Calculated properties

We ran HSE06-D3(BJ) on the band of the Si-O stretch of OH bonded to Si (mixed with the motion of the slab's own bonds; one mode per cell) at the reacting site before the step O-HfBr3* + H2S → O-HfBr2(SH)* + HBr (earlier: HfBr4 binds at O-H and loses Br as HBr) on Q³ α-cristobalite SiO$_{2}$(101) surface (4.9 SiOH nm⁻²) (1.6 nm² surface cell) and found that its average length of the stretching bonds is 1.615 Å.
When W replacing Hf (W$_{Hf}$) in HfZrO$_{4}$ [No. 7] (polar orthorhombic phase, Hf and Zr in alternate (001) planes, charge +1, spin 1/2, about C1 symmetry, nucleus: O with 1 W at 2.00 Å, 2 Zr at 2.16 to 2.27 Å and 1 Hf at 2.37 Å, 2.0 Å from the atom with the most spin) is calculated with HSE06, the oxygen-17 hyperfine interaction tensor eigenvalue closest to zero is 4.78 MHz, the ¹⁷O principal hyperfine coupling constant (middle by magnitude) is -6.48 MHz, the oxygen-17 hyperfine interaction tensor eigenvalue farthest from zero is 7.73 MHz and the core-polarisation term of the isotropic ¹⁷O HFCC is 0.63 MHz.
When the reaction Al-N-H* + Si2Cl6 → Al-N-Si(SiCl3)Cl2* + HCl (next cycle's ligand exchange; following N-H* + AlMe3 → N-AlMe2* + CH4 and then N-AlMe2* + NH3 → N-AlMe(NH2)* + CH4 and then N-AlMe(NH2)* + NH3 → N-Al(NH2)2* + CH4; the grafted Al is bonded to one N and two NH2 of the surface; SiCl3 = trichlorosilyl) on β-Si$_{3}$N$_{4}$(0001) with NH$_{2}$ at 6.0 × 10¹⁴ cm⁻² and NH at 6.0 × 10¹⁴ cm⁻² (cell area 1.50 nm²) is calculated with RPBE//r2SCAN+rVV10 (remark: r2SCAN+rVV10 missed its lab check on barriers; a higher saddle may lie on the way), the intrinsic activation energy (adsorbed state to transition state) is 0.78 eV, the relative energy of the TS (separated reactants = 0) is 0.37 eV and the ΔE‡_rev (adsorbed products → TS) is 0.52 eV.
We ran r2SCAN on the Ba–W complex (Ba$_{Hf}$–W$_{Hf}$) in baddeleyite-type HfO$_{2}$ (energetically preferred configuration in each charge state) (remark: the supercell may bias an open shell's anisotropy; not checked against measurements) and found that its strain derivative of the defect formation energy, dE_f/dε, for biaxial tension in the (001) plane, q = -2, E$_{F}$ at the VBM is -347 meV/% and its formation energy change per unit tensile strain under [100] uniaxial stress, q = -2, E$_{F}$ at the valence band maximum is -191 meV/%.
We ran PBEsol ΔSCF on r2SCAN+rVV10 geometries on a surface Si atom (bonded to 6 Ni, and to Nb of the adsorbate; 1.5 Å below the adsorbate-free surface's top heavy atom) beside reacted NbCl5 (split into Cl3Nb (on Ni and Si), Cl (on Si) and Cl (on Ni and Si)) on clean NiSi(010) surface (indexed in Pnma with b as the shortest axis) (coverage = 0.89/nm2) (remark: its lab check passed, but had no case like this; the thin slab distorts; the surface is metastable, as it has a lower form; other products may be lower) and found that its Si 2p3/2 BE (vs. E$_{F}$, one-point calibration to experiment) is 99.50 eV and its Si 2p3/2 chemical shift referenced to the substrate's own Si 2p3/2 line is -0.27 eV.
When SiMe3(NMe2) adsorbed on hydroxylated α-Al2O3(0001), with 5.1 terminal OH and 5.1 bridging OH per nm² (coverage 0.73 per nm², intact) is calculated with RPBE-D3//r2SCAN+rVV10 (remark: not checked against measurements; a bond of the surface opens), the ΔE$_{ads}$ (negative means binding) is -0.68 eV.
We ran harmonic transition-state theory on rev-vdW-DF2 on the reaction Hf(NH2)Br3* → Hf(NH2)Br2* + Br* on Hf/N-terminated HfN(100) (remark: this method missed its lab check on barriers) and found that its base-10 logarithm of the forward reaction rate constant in s⁻¹ at 200 °C is 3.0, its base-10 logarithm of the forward reaction rate constant in s⁻¹ at 300 °C is 4.7, its base-10 logarithm of the forward reaction rate constant in s⁻¹ at 400 °C is 5.9 and its log10 of the site-normalized backward rate constant in s⁻¹ at unit coverages, 300 °C is 10.3.
We ran ωB97M-V//ωB97X-D3(BJ) on RuH(O)F$_{3}$ + H$_{2}$ → RuH$_{2}$(O)F$_{2}$ + HF (gas-phase protonolysis) (remark: this method missed its lab check on transition metals' reaction enthalpies; a species has a lower, rearranged form) and found that its H(products) − H(reactants) at 298 K is -55.3 kJ/mol, its molar Gibbs energy change on reaction at 100 °C and a pressure of 1 bar is -65.1 kJ/mol, its molar Gibbs energy change on reaction at 200 °C and a pressure of 1 bar is -67.5 kJ/mol, its molar Gibbs energy change on reaction at 300 °C and a pressure of 1 bar is -69.8 kJ/mol and its molar Gibbs energy change on reaction at 400 °C and a pressure of 1 bar is -72.0 kJ/mol.
When sulfur-doped 2H-MoSe$_{2}$ (P63/mmc) at a doping level of 3.2×10²⁰ atoms/cm³ (1% Se-site substitution) (ordered uncharged dopants in a bulk layered crystal, r2SCAN+rVV10-optimized lattice of the undoped material, spin-orbit effects ignored) is calculated with r2SCAN on r2SCAN+rVV10 geometries (remark: not checked against measurements), the conduction band velocity normalized to the undoped band's at the level one electron per dopant would reach (corrected for the dopant array's band folding) is 0.99, the Bloch character of the unfolded conduction band at the filling level for one electron per dopant atom is 100 %, the sulfur admixture in the conduction band at the level reached if each dopant gave one electron is 0.2 % and the projected weight of the undoped conduction band on the atom to be replaced, at the level one electron per dopant would reach is 0.2 %.
When atomic N adsorbed on GaN(10-10), with one F on each top Ga and one H on each top N (coverage 1.01 per nm², reacted: NH (with H from the surface, on Ga and N)) is calculated with ωB97M-V//r2SCAN+rVV10 (remark: not checked against measurements; other products may be lower), the energy of reactive adsorption from the gas phase, negative for exothermic adsorption is -1.79 eV.
We ran RPBE//r2SCAN+rVV10 on the reaction H(g) → H(surface) on H adsorbed on clean Ag(111), coverage 10.4 nm⁻² (0.86 nm² supercell) (remark: r2SCAN+rVV10 missed its lab check) and found that its integral reaction energy at this coverage, averaged from zero coverage is -1.94 eV.
When ZrI$_{4}$_ads + H_ads → ZrI$_{3}$_ads + HI_ads on the Al-terminated D023-ZrAl$_{3}$(110) surface is calculated with RPBE//rev-vdW-DF2 (remark: the saddle is only one stage's, and another may be higher; DFT didn't follow the whole path), the activation energy E$_{a}$ (reference: reactants adsorbed separately) is 2.15 eV.
We ran PBEsol on the band of the C-H stretch of CH bonded to two C and two Ru (one mode per cell) at the reacting site before the step C5H5* → C5H4* + H* (earlier: Cp is adsorbed alone) on clean Ru(0001) surface (1.0 nm² surface cell) (remark: not checked against measurements) and found that its out-of-plane IR intensity per cell is 0.4 km/mol.
When the mean spectrum of 8 random O atoms in amorphous Ga-Zn-O with Ga:Zn = 2:1 (melt-quench model no. 6, without defects, 1 eV smearing, energy calibration from the experimental ZnO peak position) is calculated with r2SCAN with a full core hole (remark: such values missed their lab check; a learned potential made the glass), the photon energy at which the O K-edge absorption cross section first reaches 0.25 Mb is 532.75 eV, the O K-edge XAS intensity-weighted average energy (IWAE, 528–548 eV) is 538.81 eV and the position of the only O K-edge absorption peak is 534.7 eV.
When a C atom (bonded to 3 H and N; one of 2 alike) of intact adsorbed SiMe3(NMe2) on bare Cu(100) (coverage 0.99 per nm²) is calculated with RPBE ΔSCF on r2SCAN+rVV10 geometries (remark: not checked against measurements), the core-level C 1s binding-energy shift (relative to C bonded to 3 H and N in gaseous SiMe3(NMe2), after adding the adsorbate-free surface's work function) is -1.00 eV.
We ran r2SCAN on Cr on Al's site in wurtzite AlN [P63mc] (net spin 2 μB at charge +1 and 3 μB at charge 0) (remark: such values missed their lab check) and found that its FWHM at 0 K of the luminescence from electron capture by a centre of charge +1 is 0.61 eV and its PL FWHM (0 K, hole capture, initial charge 0) is 0.58 eV.
We ran DD-r2SCAN + one-dimensional multiphonon theory with HSE06 coupling on Hf on In's site next to a vacancy of Ga in InGaZnO4 [P2/m] (with its cations ordered, on the In site with 6 O neighbours at a mean 2.19 Å, net spin 2 μB at charge 0 and 1 μB at charge -1) (remark: one charge is never the lowest (negative U); from an extrapolated curve; depends on where the coupling is taken; such values missed their lab check badly, and real capture can be far faster) and found that its hole capture cross section by direct multiphonon emission at 300 K for the defect in charge state -1 is 2.4e-15 cm².
When the reaction Pt(CH2CHCH2)2* → Pt(CH2CHCH2)* + CH2CHCH2* on Si-terminated PtSi(011) (axes b < a < c) precovered with 3.8 N(CH3)2 per nm² (1.58 nm² cell) is calculated with RPBE//rev-vdW-DF2, the E$_{a}$,app (from the gas-phase reactant) is 1.36 eV.